DFT-PBE run on (001)-oriented MgCuAs surface (P4/nmm), slab thickness = 19.0 Å finished: ⟨dNN⟩ = 2.627 angstrom, separation of the film's two opposite outermost atomic planes = 16.41 angstrom, shortest interatomic contact = 2.558 angstrom
DFT-r2SCAN run on (10-10)-oriented α-Li3N surface, slab thickness = 12.5 Å finished: valence band maximum below the vacuum level = 2.83 eV
DFT-PBEsol run on Pd2Se2TeS (P21) finished: V/N = 22.9 A^3/atom
DFT-PBEsol run on Ca4Li7Al (P2/m) finished: average distance between Al and its 6 nearest neighbours = 2.990 angstrom, average distance between Li and its 6 nearest neighbours = 3.007 angstrom